Simulation summary

formula, space group, system, functional, remark, (0/2+) charge transition level above the VBM [eV], (0/2+) charge transition level below the CBM [eV], (2−/−) charge transition level above the VBM [eV], (2−/−) charge transition level below the CBM [eV]
Zn3BeSe4, No. 215, Zn-site vacancy (VZn), r2SCAN with HSE06 band edges, further charges may be stable, 0.19, 2.80, 1.12, 1.86